| Formula | Space group | System | Method | Remark | Result |
|---|---|---|---|---|---|
| AgTaO<sub>3</sub> (silver tantalate) | R-3c | - | HSE06 hybrid DFT | - | calculated E<sub>g</sub>^dir 3.51 eV; calculated E<sub>g</sub> (with SOC) 3.37 eV |
| KLiAgSbS<sub>4</sub> | I-4 | - | r2SCAN's bands and phonons, by Fröhlich's formula | - | larger of the electron and hole Fröhlich coupling constants, using r2SCAN phonons 1.9 |
| wurtzite boron monophosphide | P6<sub>3</sub>mc | gap: HSE06, wavelength: 589, thickness: 500 | r2SCAN with independent particles and HSE06's gap, where absorption reaches 1 per μm | by direct transitions alone, 2.14 eV above the indirect gap | E(α = 1 μm⁻¹) 3.84 eV |
| IrPd<sub>4</sub>Sb<sub>5</sub> | C2/c | - | r2SCAN meta-GGA | - | E<sub>f</sub> -0.39 eV atom⁻¹ |
| Pd<sub>5</sub>Pb | C2/m | - | r2SCAN meta-GGA | - | ρ 12.58 g/cm³; decomposition energy ΔE<sub>d</sub> (compound minus competing phases) 42 meV atom⁻¹; atomisation energy per atom 4.06 eV atom⁻¹; electronic density of states at the Fermi level N(E<sub>F</sub>) 0.68 per eV per atom |
| Hf<sub>10</sub>InGa<sub>3</sub>C<sub>6</sub>Sb | P3m1 | - | PBEsol, for its lowest face | - | specific surface energy 0.34 J/m²; electron work function 4.47 eV |
| LuScTi<sub>4</sub>Ni<sub>8</sub>Pd<sub>10</sub> | P4/mmm | - | r2SCAN meta-GGA | - | volume per atom 13.7 Å³ per atom |
| PdZrTe | P4/nmm | - | DFT (PBEsol) | - | bulk modulus B 114 GPa |
| SrCoAl<sub>2</sub> | Cmcm | - | r2SCAN meta-GGA | - | volume per atom 20.9 Å³ per atom |
| Mg4V5O9 | P-31m | - | r2SCAN meta-GGA | - | ρ 4.76 g/cm³; atomisation energy per atom 5.65 eV atom⁻¹ |
| ordered Na<sub>0.5</sub>Li<sub>0.5</sub>Zr<sub>2</sub>N<sub>3</sub> | P3<sub>1</sub>12 | - | r2SCAN meta-GGA | - | calculated E<sub>g</sub>^dir 1.29 eV |
| Ir8Pd3Hg3CdGa3Al6 | Pmm2 | - | r2SCAN meta-GGA | - | magnetic moment per atom 0.00 μB per atom |
| CrSnTe<sub>2</sub> | R-3m | - | r2SCAN+rVV10 | - | bulk modulus B 55 GPa |
| CuIn<sub>2</sub>Al<sub>2</sub>F<sub>15</sub> | R-3c | - | r2SCAN+rVV10 | - | E<sub>f</sub> -3.03 eV atom⁻¹ |
| NH<sub>4</sub>Mo<sub>5</sub>S<sub>10</sub>·2NH<sub>3</sub> | Pm | - | r2SCAN+rVV10 | - | E<sub>f</sub> -0.68 eV atom⁻¹ |
| Sr<sub>4</sub>Sn<sub>2</sub>RuO<sub>10</sub> | P2<sub>1</sub>/c | - | r2SCAN meta-GGA | the magnetic order is undecided | max. atomic moment 1.14 μ_B; volume magnetization μ<sub>0M</sub> 0.10 T; magnitude of the spin polarisation of the Fermi-level density of states 100 %; magnetic energy difference ΔE = E<sub>other</sub> − E<sub>FM</sub> (lowest-energy other order) 0.0 meV per magnetic atom |
| Rb<sub>11</sub>Al<sub>10</sub>Si<sub>10</sub> | I4/m | - | r2SCAN+rVV10 | - | magnetic moment per atom 0.00 μB per atom |
| K<sub>4</sub>BeAs<sub>2</sub> | R-3m | - | r2SCAN+rVV10 | - | magnetic moment per atom 0.00 μB per atom |
| (10-12)-oriented MnVW<sub>4</sub>Se<sub>12</sub> surface | P-6 | - | r2SCAN+rVV10 | may be polar | surface energy 0.96 J/m² |
| Zn<sub>2</sub>AuScO<sub>4</sub> | P-3m1 | - | r2SCAN meta-GGA | - | modulus of elasticity in shear 43 GPa; tensile modulus 119 GPa |
| PbSeO<sub>4</sub> (lead(II) selenate) | C2/c | (011) surface plane | r2SCAN+rVV10 | - | surface energy 0.54 J/m² |
| Sc<sub>3</sub>As | Pnma | - | r2SCAN meta-GGA | - | volume per atom 21.8 Å³ per atom |
| (010)-oriented double perovskite strontium yttrium tantalate surface | - | - | r2SCAN meta-GGA | on (010), with the saddle 0.15 eV below the gas | dissociative adsorption barrier of gas-phase H<sub>2</sub> (r2SCAN) 0 eV |
| CsY3Te4 | R-3m | - | r2SCAN+rVV10 | - | volume per atom 33.6 Å³ per atom |